First-principles data

crystal & space group & functional & remark & E_f [eV per atom] \\
\hline
monoclinic Hf2ZrS2Se4 & C2 & rev-vdW-DF2 & doubtful: it includes the strain energy of another functional's geometry & -1.5 \\